crystal; functional; remark; result
H diffusion in bulk fcc Au; RPBE; the same calculation in r2SCAN missed its lab check; E_m of interstitial H 0.14 eV
boundary diffusion of H along the Σ5 (001) TGB in face-centered cubic Rh; DFT-r2SCAN; this method missed its lab check; "interstitial H migration energy along [310] 0.25 eV; interstitial H migration energy along [1̄30] 0.26 eV"